RhIrSi2 (P2_1/m, No. 11), biaxially strained by -0.5% in the (010) plane by DFT-r2SCAN => distance from Ir to its farthest first-shell neighbor 3.182 Å, strain perpendicular to the (010) plane 0.771 %
ZnIr2YLa (Pmmn, No. 59) by DFT-r2SCAN => distance from Ir to its farthest first-shell neighbor 3.096 Å
Fe3Ir3Co8 (Cmmm), +3% uniaxial strain along [010] by DFT-PBEsol => distance from Ir to its farthest first-shell neighbor 2.661 Å, mean transverse strain ε_trans -0.851 %
SrMnIrAs2 (F222), -0.8% uniaxial strain along [001] by DFT-PBEsol => distance from Ir to its farthest first-shell neighbor 2.435 Å, mean transverse strain ε_trans 0.264 %
Ir3B2 (Imma, No. 74) by DFT-r2SCAN => distance from Ir to its farthest first-shell neighbor 2.324 Å
IrBaK2O5 (Immm, No. 71), biaxially strained by +0.5% in the (001) plane by DFT-r2SCAN => distance from Ir to its farthest first-shell neighbor 1.948 Å, strain perpendicular to the (001) plane -0.255 %